Calculated properties

| Crystal | Symmetry | Case | Theory | Remark | Result |
|---|---|---|---|---|---|
| Mn3OF5 | C2/m | at 300 K | r2SCAN+U | - | frequency at 50% cumulative lattice thermal conductivity 69 cm⁻¹; frequency at 90% cumulative lattice thermal conductivity 188 cm⁻¹ |
| TaMnRuSn | F-43m, cubic | T = 300 K | r²SCAN | - | phonon frequency below which 50% of the heat is carried for a grain size of 100 nm 111 cm⁻¹; phonon frequency below which 90% of the heat is carried for a grain size of 100 nm 209 cm⁻¹ |
| SrAl2Se2S2 | Cccm | - | r2SCAN+rVV10 | - | ω$_{max}$ 498 cm⁻¹; centroid of the phonon DOS 219 cm⁻¹; equivalent Debye temperature for the first phonon frequency moment 420 K; widest gap in the phonon density of states 45 cm⁻¹; E$_{ZPE}$ 40.7 meV/atom; isochoric specific heat capacity (298 K) 0.427 J/g·K |
| Ba$_{3}$Zn$_{3}$(TeO$_{6}$)(PO$_{4}$)$_{2}$ | P321, trigonal | - | r²SCAN | - | static k value 12 |
| TiSnNbO6 | P-31c | - | r2SCAN+U | - | one-dimensional rms displacement of Ti atoms at 0 K 0.040 Å; one-dimensional rms displacement of Sn atoms at 0 K 0.032 Å; one-dimensional rms displacement of Nb atoms at 0 K 0.033 Å; one-dimensional rms displacement of O atoms at 0 K 0.054 Å |
| Si$_{2}$Te$_{3}$S | Cm, monoclinic | - | r2SCAN+rVV10 | without LO-TO splitting | maximum zone-center phonon frequency (no LO-TO splitting) 519 cm⁻¹ |
| CaLaFeTaO$_{6}$ | Pc, monoclinic | - | r2SCAN+U | - | u$_{rms}$(Ca) along a at 298 K 0.088 Å; rms vibrational amplitude of Ca in the b direction at 298 K 0.085 Å; root-mean-square displacement of calcium along the c axis at 298 K 0.094 Å; u$_{rms}$(La) along a at 298 K 0.079 Å; rms vibrational amplitude of La in the b direction at 298 K 0.079 Å; root-mean-square displacement of lanthanum along the c axis at 298 K 0.078 Å |
| SrMg2ZnF8 | Cmmm | - | r²SCAN | - | largest ω$_{LO}$ among the polar modes 598 cm⁻¹ |